DFT results

Calculations on PbHgF4 (I41/amd) with HSE06 yield a calculated smallest valence-to-conduction band separation at the same k-point of 3.97 eV. Calculations on Cs4CrP2I2 (P2/m) with r2SCAN+rVV10 yield a maximum local magnetic moment of 1.59 μ_B, a μ_0M of 0.00 T and an energy of the lowest non-ferromagnetic order relative to the ferromagnetic state of -60 meV per magnetic atom. Calculations on NaF2 (I4/mmm) with r2SCAN+rVV10 yield an enthalpy of formation of -2.00 eV/atom. Calculations on CuVO2 (C2/m) with r2SCAN yield a maximum local magnetic moment of 1.48 μ_B, a μ_0M of 0.00 T and an energy of the lowest non-ferromagnetic order relative to the ferromagnetic state of -2 meV per magnetic atom. Measurements on BiI3 (R-3) find a density of 5.778 g/cm³ (293 K) and a cohesive energy of 1.62 eV per atom (heats of formation). With r2SCAN+rVV10, we obtain for BiI3 (P63/mcm) a density of 5.54 g/cc, an E_compound − E_competing phases of 40 meV per atom and a crystal binding energy relative to isolated atoms of 2.20 eV/atom. With r2SCAN+rVV10, we obtain for OsTcCl6 (P-31m) a net magnetization of 0.00 μB/atom. With PBEsol+U+V, we obtain for BaFe(SO4)2 (C2/m) (element: Fe) a mean Hubbard parameter U from linear-response calculations of 8.12 eV, a linear-response inter-site V averaged over the ligands of 1.33 eV and a fraction of d character at the top of the valence band in PBEsol+U+V of 10 %. With r2SCAN linear response, Monte Carlo, we obtain for RbFeBeAs2 (P42/mmc) a Néel temperature from linear-response theory of 870 K. Calculations on Cu2GaAlSe4 (I-4) with r2SCAN+rVV10 yield a density of 5.22 g/cc, an E_compound − E_competing phases of 1 meV per atom and a crystal binding energy relative to isolated atoms of 3.88 eV/atom. Calculations on Bi5Te4I (R3m) with r2SCAN+D4 yield a density of 7.63 g/cc, an E_compound − E_competing phases of 14 meV per atom and a total DOS at the Fermi energy of 0.02 per eV per atom. With r2SCAN, we obtain for Pd2PtGa (P4/mbm) a density of 13.41 g/cc, an E_compound − E_competing phases of 13 meV per atom, a crystal binding energy relative to isolated atoms of 4.66 eV/atom and a total DOS at the Fermi energy of 0.63 per eV per atom. With r2SCAN, we obtain for LiAgSnF6 (P-31c) a mean atomic volume of 13.2 Å³/atom.